Computed values

* La-doped wurtzite AlN with La on 16.7% of cation sites, confined to alternate (0001) planes, zero stress, Al40La8N48 supercell, lowest-energy unconstrained polarization switching path found for 48 formula units: HSE06 on r²SCAN+rVV10 geometries computed Eg (at the transition state) 2.96 eV
* Er-substituted GaN in the rocksalt structure (Er cation-site fraction 33.3%), unstressed, disorder represented by a single Ga32Er16N48 quasirandom cell: HSE06 on r²SCAN+rVV10 geometries (remark: this method missed its lab check; 4f levels left out) computed Eg (counting any defect levels) 2.58 eV
* Gd-doped tetragonal (P42/nmc) Hf0.5Zr0.5O2 with Gd on 6.25% of cation sites and compensating vacancies on 1.56% of O sites, in-plane lattice fixed to the polar phase's (111) plane at +1% biaxial strain, most stable orientation of this phase, one Hf15Zr15Gd2O63 special quasirandom structure: r²SCAN+rVV10 (remark: not checked against measurements; the tetragonal cell is distorted, and is tetragonal only on average; 4f levels left out) computed Eg (counting any defect levels) 4.54 eV
* Zn/Zr co-substituted wurtzite AlN with cation-site fractions of 25% Zn and 25% Zr, unstressed, disorder represented by a single Al24Zn12Zr12N48 quasirandom cell: HSE06 on r²SCAN+rVV10 geometries (remark: this method missed its lab check) computed Eg (counting any defect levels) 2.75 eV
* wurtzite GaN with Sc on 50% of the cation sites, with the dopants confined to every second basal plane, stress-free, Ga24Sc24N48 cell: HSE (remark: this method missed its lab check) computed Eg (counting any defect levels) 3.46 eV
* polar o-ZrO2 with 3.12% of the cations replaced by Ce, unstressed, disorder represented by a single Zr31CeO64 quasirandom cell: r²SCAN+rVV10 (remark: not checked against measurements) computed Eg (counting any defect levels) 2.41 eV
* non-polar orthorhombic (Pbcn) Hf0.5Zr0.5O2 with Sc on 3.12% of the cation sites and Ta on 3.12% of the cation sites, stress-free, one quasi-random Hf15Zr15ScTaO64 cell: HSE06 on r²SCAN+rVV10 geometries (remark: not checked against measurements) computed Eg (counting any defect levels) 5.89 eV
* Sc-doped tetragonal (P42/nmc) HfO2 with Sc on 18.8% of cation sites and compensating vacancies on 4.69% of O sites, unstressed, disorder represented by a single Hf26Sc6O61 quasirandom cell: HSE (remark: not checked against measurements; the tetragonal cell is distorted, and is tetragonal only on average; nearer to cubic than to tetragonal) computed Eg (counting any defect levels) 5.94 eV